Calculated properties

## Ca$_{3}$CdF$_{8}$ (calcium cadmium fluoride) in Pm$\bar{3}$m, No. 221
BEEF-vdW results
energy of mixing from CaF2 and CdF2 in the Fm-3m structure: 1.218 meV/atom

## CaCd$_{3}$F$_{8}$ (calcium cadmium fluoride) in Pm$\bar{3}$m, No. 221
BEEF-vdW results
energy of mixing from CaF2 and CdF2 in the Fm-3m structure: 0.988 meV/atom

## CaCdF4 in P4/mmm
PET-OMAD-S (machine-learned potential) results
energy of mixing from CaF2 and CdF2 in the Fm-3m structure: 1.050 meV/atom